N-site F paired with N-site F in gallium(III) nitride (GaN) (charge +1, spin 1/2, about C1 symmetry, nucleus: F with 2 Ga at 1.88 to 2.11 Å, part of the defect, 2.91 Å from the atom with the most spin) was studied in DD-PBE0 on HSE06 geometries (remark: this charge is never the stable one), where its ¹⁹F isotropic hfc constant equals 70.6 MHz, its ¹⁹F dipolar hyperfine coupling T (A∥ = A_iso + 2T) equals 28.9 MHz and its spin density integrated over the atom's Voronoi cell equals 0.029 electrons.

Within DD-PBE0 on HSE06 geometries, F on O's site next to Y on Hf's site in monoclinic HfO2 (space group P21/c) (charge -1, spin 1/2, on the O site with 3 Hf at a mean 2.08 Å, about C1 symmetry, nucleus: F with 2 Hf at 2.16 to 2.22 Å, 1 Y at 2.24 Å and 1 O at 2.47 Å, part of the defect, 2.16 Å from the atom with the most spin) is found to have a ¹⁹F isotropic hfc constant of 12.6 MHz, a ¹⁹F dipolar hyperfine coupling T (A∥ = A_iso + 2T) of 6.08 MHz and a spin density integrated over the atom's Voronoi cell of 0.010 electrons.